{"formula": "SrZnBeN2", "sg": "Fmmm", "xc": "DFT (r2SCAN)", "net magnetization [μ_B/atom]": 0.00}